First-principles data

Na$_4$CdAs$_2$ (#166), (11$\bar{2}$0)-oriented surface, 12.8 Å thick film by HSE06 => calculated lowest direct bandgap 0.883 eV
FePd8CuNi (Cm) by HSE06 => calculated band gap 0.00 eV